DFT results

According to r2SCAN ΔSCF on r2SCAN+rVV10 geometries, a surface Ru atom (bonded to H, 6 Al and 4 Ru; level with the adsorbate-free surface's top heavy atom) beside intact adsorbed HfCp(NMe2)3 on bare RuAl(110) (coverage 1.00 per nm²) (remark: its lab check passed, but had no case like this; partly dissociated, with a bond stretched by over 18%; its calibration, in a metal, may not carry over; at best metastable, as a reacted form is lower) has a core-level Ru 3d5/2 binding energy (from the Fermi level, calibrated to one measured line) of 278.51 eV. At the r2SCAN ΔSCF on r2SCAN+rVV10 geometries level, a surface Ru atom (bonded to O and 9 Ru, and to 2 Si of the adsorbate; 1.2 Å below the adsorbate-free surface's top heavy atom) beside reacted Si2H6 (split into 2 × SiH2 (on O and Ru) and 2 × H (on Ru)) on 0.25 ML O(hcp)/Ru(0001)-(2×2) (coverage 0.99 per nm²) (remark: its lab check passed, but had no case like this; other products may be lower) shows a core-level Ru 3d5/2 binding energy (from the Fermi level, calibrated to one measured line) of 279.93 eV, a core-level Ru 3d5/2 binding-energy shift (relative to the substrate's own line) of -0.06 eV, an initial-state part of the Ru 3d5/2 shift (relative to the substrate's own line) of -0.02 eV and a final-state (screening) part of the Ru 3d5/2 shift (relative to the substrate's own line) of -0.04 eV.